Simulation summary

1. initially clean Nb(110) after adsorption of 13.0 Br atoms per nm², reaction Br(g) → Br(surface), in-plane supercell area: 0.92 nm2: RPBE//r2SCAN+rVV10 (remark: r2SCAN+rVV10 missed its lab check; a rebuilt layer, which a real surface needn't reach) mean reaction energy (from zero up to this coverage) -2.81 eV
2. diamond cubic Si in Fd-3m, #227, Au–Bi defect pair (Au_Si–Bi_Si), charge +1, spin 3/2, about C3v symmetry, nucleus: Si with 4 Si at 2.35 to 2.36 Å, 5.92 Å from the atom with the most spin, mean of 6 alike: r2SCAN on HSE06 geometries (remark: the ground state is unsure; the isotropic part lacks core polarization) isotropic ²⁹Si hyperfine coupling a -6.86 MHz, axial ²⁹Si hyperfine coupling b (A∥ = a + 2b) -1.49 MHz
3. adsorbed SiH2CH3 on the Ni-terminated δ-phase Ni2Si(100) slab (lattice parameters b < a < c) with a preadsorbed Cl coverage of 5.7 nm⁻², periodic surface cell of 1.05 square nanometres: rev-vdW-DF2 (remark: the layer rearranges into a higher form than its reference, and a lower one may exist) net Bader charge on the adsorbate 0.28 e, work function change on adsorption -0.54 eV, highest harmonic wavenumber of the adsorbate 3058 cm-1
4. SiH4* → SiH3* + H* on Mo(321) precovered with 6.3 I/nm², periodic surface cell of 1.11 square nanometres: optB88-vdW//rev-vdW-DF2 (remark: the same calculation in rev-vdW-DF2 missed its lab check on clean surfaces' barriers) reverse activation barrier from the separately adsorbed products 1.02 eV, energy of the transition state relative to the gas-phase reactant -0.83 eV
5. amorphous In-Ga-O with In:Ga = 2:1, O atom (of a hydroxyl; neighbours In at 2.17 Å (which has 6 O), In at 2.20 Å (6 O), In at 2.27 Å (6 O); H at 0.974 Å; 0.97 Å from the defect) at an O vacancy holding two H (charge +2; as one H on metal and a hydroxyl; the missing O was bonded to 1 In and 2 Ga; nearest metals Ga at 2.0 Å, Ga at 2.1 Å, In at 2.4 Å, In at 3.0 Å and Ga at 3.7 Å): HSE06 ΔSCF on r2SCAN geometries (remark: a learned potential made the glass; without the cell's charged background, about 0.2 eV higher per unit of positive charge) core-level O 1s binding-energy shift (relative to its element's mean in the defect-free film) 2.29 eV
6. Sc at the coincidence interface of Cu(111) with bcc Ta(110), 0.78 nm² of interface per solute atom, supercell with 14:10 surface cells, rotation angle 10.2°, in-plane strains in Ta of 3.1% and -2.7%: RPBE (remark: the same calculation in r2SCAN missed its lab check; an idealized interface, with no sites tried inside the Ta; the conductor would break within itself first) Rice-Wang change in the work of separation per solute atom (negative if embrittling) (solute on the Ta fracture surface) 0.54 eV
7. bare Pt(111) facet, reaction Et* → CH2=CH2* + H* (ligand's decomposition on a metal; following C2H6 → Et* + H), 1.07 nm² simulation cell: transition-state theory on RPBE//r2SCAN+rVV10 (remark: its electronic state is in doubt) log10 of the rate constant of crossing the barrier in s⁻¹ (100 °C) 2.3, log10 of the rate constant of crossing the barrier in s⁻¹ (200 °C) 4.5, log10 of the rate constant of crossing the barrier in s⁻¹ (300 °C) 5.9, log10 of the rate constant of crossing the barrier in s⁻¹ (400 °C) 6.9
8. (001)-oriented polar orthorhombic Hf0.5Zr0.5O2 (space group Pca2_1) between short-circuited nitrogen-terminated TiN(111) electrodes, 8-cation-layer ordered-alloy film, NaCl-type TiN coherently strained to it, single domain, atomically abrupt interfaces, cubic fluorite as the polarization reference: TASK on r2SCAN+rVV10 geometries (remark: the same calculation in r2SCAN+rVV10 missed its lab check; an electrode reconstructed; includes any change in the interface's bonding) change in the electron barrier on polarization switching (pointing away from the electrode minus toward it) -1.59 eV
9. alpha-quartz SiO2, Zr–vacancy defect pair (Zr_Si–v_Si), N↑ − N↓ equivalent to 0 μB at q = -2 and 1 μB at q = -3, higher-lying local minimum at q = -2: HSE06 (remark: it has rearranged away from the named sites; the same atoms are lower as another defect; a lower electronic state was found; one charge is never the lowest (negative U); an unsure charge correction; one vibration describes it poorly; such values missed their lab check) Huang Rhys factor (charge -2, from the geometry of charge -3) 51, effective phonon energy (charge -2, along the -2/-3 configuration coordinate) 47 meV, Huang Rhys factor (charge -3, from the geometry of charge -2) 280, effective phonon energy (charge -3, along the -2/-3 configuration coordinate) 15 meV
10. gaseous GeH2FCl, name: chlorofluorogermane: binary-encounter-Bethe (BEB) theory on G0W0 levels//ωB97X-D3(BJ) (remark: not checked against measurements) total electron-impact ionization cross section at 15 eV 0.679 Å², total electron-impact ionization cross section at 20 eV 2.45 Å², total electron-impact ionization cross section at 30 eV 5.16 Å², total electron-impact ionization cross section at 50 eV 7.45 Å², total electron-impact ionization cross section at 70 eV 8.01 Å², total electron-impact ionization cross section at 100 eV 7.89 Å²
11. wurtzite GaN in P63mc, Pd on Ga's site, charge 0, spin 3/2, about C3v symmetry, nucleus: N with 3 Ga at 1.93 to 1.94 Å and 1 Pd at 2.09 Å, 2.09 Å from the atom with the most spin, mean of 4 alike: r2SCAN on HSE06 geometries (remark: in a test radical the isotropic part was over 25% off the all-electron value) isotropic ¹⁴N hyperfine coupling a 13.8 MHz, axial ¹⁴N hyperfine coupling b (A∥ = a + 2b) 4.16 MHz
12. interstitial N in the subsurface of Al/Ru-terminated RuAl(110), 4 N adatoms per cell (5.3 nm⁻²), the most weakly bound one moved to its preferred site between 2.15 and 4.3 Å deep while the rest remain adsorbed: BEEF-vdW on rescaled rev-vdW-DF2 geometries (remark: the same calculation in rev-vdW-DF2 missed its lab check on pure metals) energy relative to N on the surface 1.00 eV
13. pseudomorphic Al0.25Ga0.75N on GaN(0001), Ga atom (bonded to 1 H at 1.84 Å and 4 N at 1.98 to 2.04 Å; bonded to the added H; 4.2 Å into the Al0.25Ga0.75N from the interface at the Ga face (0001) of GaN) at interstitial H (charge -1; 4.8 Å into the Al0.25Ga0.75N from the interface at the Ga face (0001) of GaN) in a stack: HSE06 ΔSCF (remark: atoms' shifts narrowly missed their lab check; one small model of the interface; the alloy is an ordered stand-in) core-level Ga 2p binding-energy shift (relative to the same atom without the defect) -0.70 eV
14. a-Al2O3 (7.2 OH/nm²), band of the bend of OH bonded to two Al (the 2nd highest in wavenumber of 3 such; one mode per cell) at the reacting site before the step O-H* + HfCl4 → O-HfCl3* + HCl, slab model with a cell area of 1.1 nm²: PBEsol (remark: such values missed their lab check in r2SCAN+rVV10; one small patch, and a learned potential made the glass; other bonds also changed, which the equation doesn't show) harmonic wavenumber 986 cm-1
15. aqueous cleavage of the Si-O bond of Si(CH=CH2)(CH3)2-OSiH3 (a cluster model of a silylated oxide or low-k film) by HF with H3O⁺, 1 M pre-complexed etchant, +3 explicit H2O, direct reaction, no adduct formed: PBE0-D3(BJ)/SMD//B3LYP-D4 (remark: this method missed its lab check) Gibbs energy of the reactant complex relative to the separated reactants (25 °C) 22.9 kJ/mol, Gibbs energy of the transition state relative to the separated reactants (Si-F forms, Si-O breaks and 3 H transfers, 25 °C) 84.4 kJ/mol, Gibbs energy of the product complex relative to the separated reactants (25 °C) 11.8 kJ/mol
16. magnesium- and silicon-codoped wurtzite AlN, with 16.7% and 16.7% of cation sites occupied, respectively, (0001) film, equibiaxial strain -1%, one SQS realization (Al32Mg8Si8N48), lowest unconstrained path found for polarization switching in 48 f.u.: LDA (remark: not checked against measurements) switching barrier 89.8 meV per formula unit